Calculated properties

PET-OMat-S (machine-learned potential) run on Ru2Al7 (No. 162) finished: c44 = 54.55 GPa, Poisson's ratio νH in the Hill approximation = 0.345, longitudinal sound speed in the polycrystalline material = 6.097 km s⁻¹, polycrystalline shear wave velocity = 2.965 km s⁻¹, elastic Debye temperature θD = 400.7 K
DFT-HSE06 run on VRu3 (No. 221) finished: c44 = 207.4 GPa, Poisson's ratio νH in the Hill approximation = 0.279, longitudinal sound speed in the polycrystalline material = 6.989 km s⁻¹, polycrystalline shear wave velocity = 3.868 km s⁻¹, elastic Debye temperature θD = 543.1 K
BEEF-vdW run on MgHfPtZn (No. 216) finished: c44 = 71.16 GPa, Drude plasma energy ħω_p averaged over directions = 3.953 eV, mean ρ0 × λ over crystal directions = 14.58 10⁻¹⁶ Ω m², Poisson's ratio νH in the Hill approximation = 0.333, longitudinal sound speed in the polycrystalline material = 4.011 km s⁻¹, polycrystalline shear wave velocity = 2.009 km s⁻¹
MACE-MPA-0 (machine-learned potential) run on NaBa2SbO (P4/mmm) finished: c44 = 28.49 GPa, Poisson's ratio νH in the Hill approximation = 0.236, longitudinal sound speed in the polycrystalline material = 3.906 km s⁻¹, polycrystalline shear wave velocity = 2.296 km s⁻¹, elastic Debye temperature θD = 245.7 K
MACE-MPA-0 (machine-learned potential) run on CaRhAlSi2 (No. 119) finished: c44 = 64.37 GPa, Poisson's ratio νH in the Hill approximation = 0.296, longitudinal sound speed in the polycrystalline material = 6.477 km s⁻¹, polycrystalline shear wave velocity = 3.485 km s⁻¹, elastic Debye temperature θD = 450.7 K
PET-OMat-S (machine-learned potential) run on Zn4SSe2Te (No. 82) finished: c44 = 36.34 GPa, Poisson's ratio νH in the Hill approximation = 0.288, longitudinal sound speed in the polycrystalline material = 4.245 km s⁻¹, polycrystalline shear wave velocity = 2.318 km s⁻¹, elastic Debye temperature θD = 266.4 K
PET-OMat-S (machine-learned potential) run on TiPtSi (No. 189) finished: c44 = 90.83 GPa, Poisson's ratio νH in the Hill approximation = 0.314, longitudinal sound speed in the polycrystalline material = 5.368 km s⁻¹, polycrystalline shear wave velocity = 2.795 km s⁻¹, elastic Debye temperature θD = 377.2 K
PET-OMAD-S (machine-learned potential) run on HP3-silicon(IV) sulfide finished: c44 = 30.76 GPa, Poisson's ratio νH in the Hill approximation = 0.241, longitudinal sound speed in the polycrystalline material = 4.313 km s⁻¹, polycrystalline shear wave velocity = 2.520 km s⁻¹, elastic Debye temperature θD = 298.0 K